Formula	Functional	Remark	Transition-state C–C bond length for the bond being broken [Å]	Absolute value of the transition-state imaginary frequency, frozen slab [1/cm]	q_ads(TS), net Bader charge [e]	Zero-point energy correction to the forward activation energy [eV]
the reaction CH2CO* → CH2* + CO* on Ru(10-11)	rev-vdW-DF2	the saddle is mainly another motion than the bond's breaking	1.58	54	-0.56	-0.11